{"compound": "freestanding (010)-oriented Hf0.5Zr0.5O2 thin film 6 cation layers thick, cut from the ferroelectric orthorhombic Pca2_1 phase", "system": "polar axis c, Hf and Zr in alternate planes, 2×1 cell, bare, doped with 2 N for O and 1 O vacancy per 53 Å² cell, dopants in the second cation layer", "method": "r2SCAN+rVV10", "remark": "this method missed its lab check; the doped film is only metastable with the dopants in the middle; includes a rearrangement of a face with the dopants in the middle", "energy change on dopant segregation from the middle of the slab (negative if energetically preferred) [eV per N]": -0.142}